* V_O + S near the interface of a-HfO$_{2}$ on a-InGaZn$_{4}$O$_{7}$, 0.2 Å into the amorphous HfO2 from interface 1: HISS (remark: one site in one model; the defect moves or rebonds away from this site; a lower structure may be missing; the passivant doesn't stay bonded at the defect; includes a wider rearrangement of the stack; an unsure charge correction; its depth differs with its charge; not checked against measurements) binding energy of S relative to a free S atom (positive if bound), Fermi level at the VBM of amorphous InGaZn$_{4}$O$_{7}$ 12.19 eV, dissociation energy for release of a free S atom, E$_{F}$ at midgap of a-InGaZn$_{4}$O$_{7}$ 5.40 eV
* GaN (P63mc), Cr on Ga's site at the threading edge (a-type) dislocation, Burgers vector 1/3⟨11-20⟩, line along [0001], glide plane (1-100), core structure: 8 ring, one defect per 10.4 Å of line: r2SCAN nearest-neighbor distance of Cr at the dislocation core, charge state 0 1.85 Å, net atomic charge of Cr at the dislocation core from Löwdin population analysis, charge state 0 1.20 e, Hirshfeld magnetic moment of Cr at the dislocation core in charge state 0 2.57 Bohr magnetons, distance from the dislocation core center to the most stable site, q = 0 0.3 Å, excess Voronoi cell volume in the defect-free core at its preferred segregation site (charge state 0) 6.8 %
* bare tetragonal SrTiO3(001), TiO2-ended, ordered monolayer of the carboxylic acid C5H10O2 (R-COOH → RCOO* + H*, R = butyl, H* on a surface anion): optB88-vdW on rev-vdW-DF2 geometries (remark: this kind of calculation missed its lab check) packing density with the lower energy per molecule (3.3 vs. 4.95) 3.30 molecules/nm²
* a-InGaZnO$_{4}$ cooled at a rate of 3 × 10¹² K/s, In atom (bonded to 6 O; 2.13 Å from the defect) at an O vacancy (charge +2; the missing O was bonded to 1 In, 1 Ga and 1 Zn; nearest metals In at 2.1 Å, Ga at 2.4 Å, Zn at 2.7 Å, Ga at 3.6 Å and Ga at 3.7 Å): LAK on r2SCAN geometries (remark: such values missed their lab check, which had only other elements; a learned potential made the glass; includes a lasting rearrangement of the glass) indium-115 quadrupolar coupling C_Q 137 MHz
* zinc-blende ZnS(110), with one H2S for each top Zn, a third of them split into SH and H, band of the free S-H stretch of hydrogen-bonded SH2 bonded to Zn (mixed with the S-H stretch of SH bonded to Zn; one mode per cell), 1.2 nm² cell: PBEsol ⟨d⟩ of the stretching bonds 1.360 Å
* 2H-WS2 (P63/mmc) with Hf on 4.17% of the W sites (7.7×10²⁰ cm⁻³), bulk layered crystal, periodic array of neutral dopants, at the undoped r2SCAN+rVV10 lattice, no spin-orbit coupling: LAK on r2SCAN+rVV10 geometries (remark: not checked against measurements; its carriers just fill a band of the ordered array, and might be free in a random alloy) shift caused by doping in the lowest of the levels split from the top of the valence band -0.752 eV, weight of the lowest split VBM level in the spectral function 10 %, E$_{v}$(doped) − E$_{v}$(undoped) for the second-lowest sublevel of the split edge 0.149 eV, spectral weight of the second-lowest VBM-derived level 88 %
* Gd-substituted Pbca Hf$_{0.5}$Zr$_{0.5}$O$_{2}$ (antipolar orthorhombic), Gd/(all cations) = 12.5%, compensating O vacancy site fraction = 3.12%, clamped to the polar phase's (111) plane at +2% biaxial strain, in its own lowest orientation, one quasi-random Hf14Zr14Gd4O62 cell: r2SCAN+rVV10 (remark: not checked against measurements; the polar phase is strongly distorted) relative energy with respect to the ferroelectric Pca2_1 film -8.6 meV per formula unit
* monoclinic HfO$_{2}$, C$_{\mathrm{O}}$-Ti$_{\mathrm{Hf}}$, charge -1, spin 1/2, on the O site with 4 Hf at a mean 2.20 Å, about C1 symmetry, nucleus: Hf with 6 O at 2.03 to 2.28 Å and 1 C at 2.25 Å, 2.25 Å from the atom with the most spin: HSE06 (remark: this charge is never the stable one) net spin within the atom's Voronoi cell 0.024 electrons, net s-electron spin within the atom's projector augmented-wave sphere 0.001 electrons, p-orbital spin population in the atom's PAW sphere 0.002 electrons, N$_{d}$↑ − N$_{d}$↓ in the atom's PAW sphere 0.014 electrons